DFT results

Compound	Symmetry	Case	Functional	Remark	Result
amorphous Si3N4 film surface with NH2 and NH site densities of 4.3 and 4.3 nm⁻², respectively	-	reaction N-H* + MoO2Cl2 → N-MoO2Cl* + HCl at a full inhibitor layer of pinacolborane (bound by HBpin + H* → BC6H12O2* + H2; 1.7 per nm²), supercell area of 1.16 nm²	r2SCAN+rVV10	not checked against measurements; its edge-sharing tetrahedra may be unusually reactive; one patch of a glass that a learned potential made; the slab has a lower form	E(separated products) − E(separated reactants) 0.19 eV
thermal ALD of Ru on Ru(0001) from Ru(acac)3, then Al(CH3)3	-	doses: 10 Pa for 2 s then 100 Pa for 10 s, with 5 s purges, acac: acetylacetonate	a mean-field microkinetic model on rev-vdW-DF2 (worse than guessing on published processes)	this model missed its lab check; the model has no sink for the precursor's carbon, so any that stays limits growth; no growth of Ru, with solid C favoured; that may be false, as this functional puts deposition too far uphill; the co-reactant alone keeps depositing its own metal	net growth per cycle (GPC) of Ru at 300 °C 0.00 atoms/nm²
wurtzite AlN with 8.33% Ca and 8.33% Hf on the cation sublattice	-	zero pressure, one Al40Ca4Hf4N48 SQS, single-domain state	HSE06 hybrid DFT	not checked against measurements	second-order elastic constant C11 331 GPa; second-order elastic constant C12 139 GPa; second-order elastic constant C13 118 GPa; second-order elastic constant C33 286 GPa; second-order elastic constant C44 102 GPa
(Al_Hf, V_O) defect pair at the 180° domain wall parallel to (010) in the polar orthorhombic Pca2₁ phase of HfO2	-	tetragonal order retained and polar layers in registry across the DW, defect charge +1, sites (0, 0, 0) and (-0.25, -0.25, 0.25) of the nonpolar reference cell, O site coordination 3, 1 pair/53 Å² of DW, DW propagation by intra-tetrahedral O displacement	r2SCAN on r2SCAN+rVV10 geometries	not checked against measurements; the wall slides freely from some places; uncorrected for its images' field, which can attract the wall	highest overall energy barrier for domain-wall motion past the defect in the easier direction 1.368 eV; overall migration barrier of the domain wall past the defect in the harder direction 1.509 eV
neutral loss of CO on electron ionization of gaseous MoBr2(CO)2 (products: MoBr2(CO)⁺ + CO + 2 e⁻)	-	-	B2GP-PLYP-D3(BJ)//ωB97X-D3(BJ)	not checked against measurements	0 K thermochemical threshold energy 9.93 eV
Pca2_1 ZrO2 (110) slab in vacuum (8 cation layers)	-	polar axis along c, 1 O per surface replaced by 2 Cl each, per 37 Å² cell	r2SCAN+rVV10	not checked against measurements	polar displacement in the middle of the film as a fraction of the bulk value, along the bulk displacement direction 88 %; magnitude of the in-plane cation–anion polar displacement at the film center 0.253 Å; magnitude of the relative cation–anion displacement along the surface normal in the middle of the slab 0.000 Å
Al5Mo	R-3c	Al vacancy, the 18e Al site	RPBE + dilute-defect thermodynamics	not checked against measurements	low-temperature effective formation energy at exact stoichiometry 0.81 eV
dissociation step *CCHCHCC(C)O → *CHCHCC(C)O + *C on the (211) facet of Ir	-	-	harmonic transition-state theory on RPBE//rev-vdW-DF2	-	base-10 logarithm of the forward reaction rate constant in s⁻¹ at 200 °C 0.3; base-10 logarithm of the forward reaction rate constant in s⁻¹ at 300 °C 2.6; base-10 logarithm of the forward reaction rate constant in s⁻¹ at 400 °C 4.2; log10 kb (s⁻¹ per site, unit coverages) at 300 °C 2.3